Simulation summary

formula  symmetry  case  lab value  method  result
YPt4B  P6/mmm  -  -  DFT-r2SCAN  ΔHf -0.84 eV per atom
AlBaSiO₄F  P2₁/c  -  -  DFT-HSE06  computed minimum direct band gap 6.43 eV
(1 0 0) Ga₃Se₄ surface  P4̄3m  -  -  DFT-r2SCAN  Ead (intact H₂O, r2SCAN) -0.69 eV
Y2SiO4Te  Pbcm  -  -  DFT-r2SCAN  average volume per atom 14.8 Å^3/atom
cubic Hf₃N₄  I4̄3d  -  density = 13.06 g/cm³ (cubic (c-Hf3N4))  DFT-PBEsol  mass density 13.35 g/cm^3; energy relative to the most stable decomposition products 26 meV atom⁻¹
Ti₄Sc₅N₇  C2/m  -  -  DFT-r2SCAN  ΔHf -1.88 eV per atom
NaBiMo2O8  I-4  -  -  r2SCAN+rVV10  magnetic moment per atom 0.00 Bohr magnetons per atom
Ba23Sr6CuO30  P1  -  -  DFT-r2SCAN  average volume per atom 20.4 Å^3/atom
RhAlBr₂Cl₄  P1̄  Be at the Al position  -  r2SCAN+rVV10, against HSE06's band edges  acceptor ionisation energy (EA − EV) 1.35 eV; ionization energy of the deepest defect level, measured from the nearer band edge 1.14 eV
(011̄4) ZnCd₂TeSe₂ surface  P3m1  -  -  r2SCAN+rVV10  γ_surf 0.47 J m-2
(112̄0) Cu₂Ni₃Lu surface  R3m  without spin polarization  -  DFT-r2SCAN  γ_surf 2.03 J m-2
Mg₇O₆F₂  P3̄m1  -  -  DFT-r2SCAN  average volume per atom 9.8 Å^3/atom
Pb3Hf2O10  P21/c  (201) surface  -  DFT-r2SCAN  γ_surf 1.19 J m-2
CaO  -  -  -  DFT-r2SCAN  Fröhlich polaron coupling constant αe of conduction-band electrons 2.31; binding energy of the large electron polaron 167.3 meV; electron large-polaron effective mass 0.939 m_e; Fröhlich polaron coupling constant αh of valence-band holes 3.44; Fröhlich polaron binding energy for holes 253.3 meV; hole large-polaron effective mass 3.174 m_e
Co₇Ti₄Si₄  P4₂/nmc  -  -  DFT-r2SCAN  G 112 GPa; tensile modulus 286 GPa
Au₂Os₂TiHf₂  I4/mmm  -  -  DFT-r2SCAN  mass density 16.34 g/cm^3; energy relative to the most stable decomposition products 99 meV atom⁻¹; energy of cohesion 6.39 eV per atom; electronic density of states at the Fermi level N(EF) 0.37 per eV per atom